DFT results

compound, space group, system, theory, remark, ⁸⁹Y isotropic hyperfine coupling constant [MHz], anisotropic ⁸⁹Y hyperfine parameter b (A∥ = a + 2b) [MHz]
cubic Y2O3, Ia-3, "vacancy of O, charge -1, spin 1/2, about C1 symmetry, nucleus: Y with 6 O at 2.24 to 2.38 Å, 3.9 Å from the atom with the most spin", DFT-HSE06, "hardly checked against measurements for such a metal; the orbital term is left out, and may be large; the isotropic part lacks core polarization", -10.7, -1.75